DFT results

DFT (r2SCAN) run on ordered BiOBr0.5I0.5, neutral I on the Br site (I_Br) in a sheet, simulation box of 24 atoms (remark: doubtful) finished: electron affinity = 4.78 eV
r²SCAN+rVV10 run on orthorhombic zirconium tin selenide ZrSnSe4 (Imm2, #44), 2D slab, 2-layer stack (remark: doubtful) finished: electron affinity = 5.35 eV